We ran r2SCAN+D3(BJ)-ATM on Al2In2GaP5 (Pm, monoclinic) (remark: doubtful: it includes the strain energy of another functional's geometry) and found that its mixing energy relative to In4GaP5 and Al4GaP5 in the R3m structure is 5.684 meV/atom.